Q: What does rev-vdW-DF2 give for CuGe$_{2}$ZrO$_{5}$ (space group No. 156)?
A: The density is 4.710 g/cm^3, the mean nearest-neighbour distance is 2.023 Å, the lattice constant a is 3.200 Å, the lattice parameter c is 15.11 Å and the average Zr-site bond length (6 nearest neighbors) is 2.098 Å.